[r2SCAN meta-GGA] BaCu2Ga5(0 1 0) surface in Immm, no. 71, slab thickness = 17.7 Å: work function = 4.01 eV
[HSE06 hybrid DFT] Pd3AsSe(0 0 1) surface in C2/m, no. 12, slab thickness = 6.4 Å: work function = 4.96 eV
[SOGGA] Co5NiGa6(0 1 0) surface in Cmmm, no. 65, slab thickness = 18.1 Å: work function = 4.84 eV
[DFT (PBEsol)] Pd2P in Fm-3m, (111) surface, 9.8 Å film: work function = 4.41 eV
[r2SCAN meta-GGA] MoPtNi2(1 0 0) surface in I-4m2, no. 119, slab thickness = 5.4 Å: work function = 4.92 eV
[r2SCAN meta-GGA] Rh5Pt in P4/mmm, (110) surface, 3.8 Å film: work function = 5.37 eV
[DFT (PBEsol)] GeSiCSn in Pmm2, (010) surface, 5.6 Å film (remark: doubtful): work function = 4.57 eV
[DFT (PBEsol)] BaCaIrGa(11-20) surface in R3m, no. 160, slab thickness = 4.3 Å: work function = 2.60 eV
[DFT (PBEsol)] HfNi2Si2(1 0 0) surface in P4/nmm, no. 129, slab thickness = 5.5 Å: work function = 4.66 eV
[rMS-RPBEl] InGe6Te8 in R-3, no. 148, freestanding sheet, 1-layer: work function = 4.92 eV
[r2SCAN meta-GGA] Zr2Co2Sn(1 0 0) surface in Cmmm, no. 65, slab thickness = 3.9 Å: work function = 3.80 eV
[r2SCAN meta-GGA] ordered Ta0.625Nb0.375(1 1 0) surface in P4/mmm, no. 123, slab thickness = 11.6 Å: work function = 4.71 eV
[DFT (PBEsol)] Mg2Pt3Pd8 in P-1, (010) surface, 17.7 Å film: work function = 4.55 eV
[PBEsol+SOC] ThCr2Si2-type GdIr2Si2(1 0 0) surface, slab thickness = 4.0 Å (remark: not the ground state): work function = 4.50 eV
[HISS] BaMgGa3, (100) film, about 14 Å thick, with Sn for the outermost Ga: work function = 3.79 eV
[DFT-LDA] BaRhIrSn2(1 0 0) surface in I-4m2, no. 119, slab thickness = 8.9 Å: work function = 4.01 eV